## CsIF [I4/mmm]
PBEsol results
electron effective mass: 0.86 m0

## In$_4$GaScAs$_6$ [Pmm2]
r2SCAN results
electron effective mass: 0.09 m0

## GaAlSe$_2$ [P$\bar{6}$m2], -3% biaxial strain in the (0001) plane
PBEsol+D3(BJ) results
electron effective mass: 0.55 m0

## TiCl$_2$ (titanium(II) chloride) [Fmm2], +0.5% biaxial strain in the (010) plane
r²SCAN+rVV10 results
remark: doubtful
electron effective mass: 1.19 m0